Rh7Ga (space group Fm-3m), +1.6% uniaxial strain along [001]; HSE06 (remark: without LO-TO splitting); highest zone-center phonon frequency 262 cm⁻¹
CsAu2PSe4 (space group I222), at 1.5 GPa; SOGGA (remark: without LO-TO splitting); highest zone-center phonon frequency 427 cm⁻¹